Computed values

Calculations on a 6-atom Ti cluster on bare Si(100), with buckled dimers (p(2×2)) (lowest form found, unreacted with the surface) with HSE06+D3(BJ)//r2SCAN+rVV10 (remark: the same calculation in r2SCAN+rVV10 missed its lab check; an atom lies within the surface; the intact adatom is only metastable; a larger cell may hold a lower, longer shape; rests on an intact structure that is metastable against reacting with the surface; the program warned about an electronic state; the flat form isn't level) yield a binding energy per atom against isolated adatoms (positive if bound) of 0.16 eV.